DFT results

| Crystal | Space group | Method | Remark | Direct optical absorption onset E<sub>onset</sub> at 1 μm⁻¹ [eV] | Calculated absorption onset energy minus bandgap [eV] | Direct optical absorption onset E<sub>onset</sub> at 10 μm⁻¹ [eV] | Absorption coefficient at 589 nm from direct transitions [per μm] | Ideal solar cell efficiency for a 0.5 μm thick absorber with direct absorption only [%] |
|---|---|---|---|---|---|---|---|---|
| NaIn2VF6 | R-3m | r2SCAN+U shifted to the HSE06 gap | - | 4.34 | 1.06 | 5.29 | 0.00 | 0.1 |
| cesium rubidium indium oxide (Cs<sub>2</sub>RbInO<sub>3</sub>) | C2/m | r2SCAN+rVV10 shifted to the HSE06 gap | - | 3.85 | 0.28 | 4.41 | 0.00 | 0.2 |
| scandium tin fluoride (ScSnF<sub>7</sub>) | P2<sub>1</sub>/c | r2SCAN shifted to the HSE06 gap | - | 7.75 | 0.08 | 8.15 | 0.00 | 0.0 |
| potassium promethium chloride (K<sub>3</sub>PmCl<sub>6</sub>) | P2<sub>1</sub>/c | r2SCAN+rVV10 shifted to the HSE06 gap | 4f levels left out | 6.71 | 0.01 | 6.80 | 0.00 | 0.0 |
| Pb<sub>2</sub>IF<sub>3</sub> | Cmcm | r2SCAN shifted to the HSE06 gap+SOC | - | 3.53 | 0.17 | 3.79 | 0.00 | 1.2 |
| Cs<sub>2</sub>CuPS<sub>4</sub> | Fddd | r2SCAN+rVV10 shifted to the HSE06 gap | - | 3.25 | 0.49 | 4.28 | 0.00 | 2.1 |
| Ba<sub>2</sub>OSe | Pnma | r2SCAN+rVV10 shifted to the HSE06 gap | - | 3.16 | 0.18 | 3.77 | 0.00 | 2.8 |
| C<sub>8</sub>H<sub>18</sub>N<sub>2</sub>NiS<sub>2</sub> | Pc | r2SCAN+rVV10 shifted to the HSE06 gap | - | 3.89 | 0.35 | 5.01 | 0.00 | 0.6 |
| Cs2RbCd2Cl7 | I4/mmm | r2SCAN+rVV10 shifted to the HSE06 gap | - | 4.49 | 0.61 | 5.99 | 0.00 | 0.0 |
| Tl<sub>2</sub>Sr(SeO<sub>3</sub>)<sub>2</sub> | C2/m | r2SCAN+rVV10 shifted to the HSE06 gap | - | 3.90 | 0.56 | 4.52 | 0.00 | 0.1 |
| CoP<sub>2</sub>O<sub>6</sub> | C2/c | r2SCAN+U shifted to the HSE06 gap | - | 5.68 | 0.78 | 8.11 | 0.00 | 0.0 |
| calcium lanthanum protactinium selenide (Ca<sub>2</sub>LaPaSe<sub>6</sub>) | R3 | r2SCAN+rVV10 shifted to the HSE06 gap | - | 2.93 | 0.07 | 3.11 | 0.00 | 5.2 |